Computed values

Task: estimate the MS-PBEl result for LaH2I [P-3m1, no. 164].
Answer: hole mass (harmonic mean over directions) 2.119 m_e

Task: estimate the PBEsol result for a vanadium dopant on a tantalum site in Ba2LaTaO6 [C2/m, no. 12] (1 in every 4 substituted).
Answer: computed widest gap near the Fermi level 2.061 eV and computed gap between filled and empty levels 2.061 eV